Simulation summary

| compound | system | functional | remark | result |
|---|---|---|---|---|
| the reaction SiHF3* → SiF3* + H* on Si-terminated HfSi(210) (axes b < c < a) | - | RPBE//rev-vdW-DF2 | - | reaction barrier measured from the adsorbed reactant 0.14 eV; E_TS relative to the gas-phase reactant -0.18 eV |
| dissociation of adsorbed NbBr5 into adsorbed NbBr4 and Br on the Nb-covered, Si-terminated NbSi2(10-12) surface (16.9 Nb nm⁻²) | lateral cell area: 1.53 nm² | optB88-vdW//rev-vdW-DF2 | the same calculation in rev-vdW-DF2 missed its lab check on clean surfaces' barriers; the surface itself rearranges; a bond is so stretched that an adsorbate may be little more than its pieces; the layer rearranges into a lower form than its reference; an adsorbed state may be short-lived; it may split as it lands; counts from the reactant's rearranged layer; the layer is metastable; only an estimate, as no saddle converged | reaction barrier measured from the adsorbed reactant 0.01 eV |
| SiI3* → SiI2* + I* on the Mo/Si-terminated (110) surface of tetragonal MoSi2 | - | RPBE//rev-vdW-DF2 | - | reaction barrier measured from the adsorbed reactant 0.49 eV |
| dissociation of adsorbed N2O into adsorbed N2 and O on Rh(111) with 1.9 preadsorbed Cp ligands per nm² | lateral cell area: 1.57 nm² | rev-vdW-DF2 | this method missed its lab check on clean surfaces' barriers | reaction barrier measured from the adsorbed reactant 0.07 eV; reverse reaction barrier with respect to separately adsorbed products 2.44 eV; E_TS relative to the gas-phase reactant -0.69 eV |
| the reaction cyclo[CCHCHCHCH]* → CHCHCHCHC* on Pt(111) | - | RPBE//rev-vdW-DF2 | - | reaction barrier measured from the adsorbed reactant 1.21 eV |
| surface Al(CH3)2Cl splitting into Al(CH3)Cl and CH3, all adsorbed, on Al/Rh-terminated RhAl(110) precovered with 3.0 PF3 per nm² | lateral cell area: 1.01 nm² | r2SCAN+rVV10//rev-vdW-DF2 | the same calculation in rev-vdW-DF2 missed its lab check on clean surfaces' barriers | reaction barrier measured from the adsorbed reactant 0.03 eV; E_TS relative to the gas-phase reactant -1.69 eV; transition-state energy relative to that on the clean surface, both referenced to the gas phase 0.15 eV |
| the reaction Ru(C2H5)Cp(CO)2* → Ru(C2H4)Cp(CO)2* + H* on Ru(10-15) precovered with 11.8 H per nm² | 1.69 nm² cell | rev-vdW-DF2 | this method missed its lab check on clean surfaces' barriers; the barrier may be too high, as the path starts above the reactants' lowest state | reaction barrier measured from the adsorbed reactant 1.32 eV; E_TS relative to the gas-phase reactant -0.74 eV |
| decomposition of surface-bound cyclo[CH(SiCl2)CHCHCHCH] to surface cyclopentadienyl and surface SiCl2 on Mo5Si3(110) terminated by Si | - | optB88-vdW//rev-vdW-DF2 | the same calculation in rev-vdW-DF2 missed its lab check | reaction barrier measured from the adsorbed reactant 0.92 eV |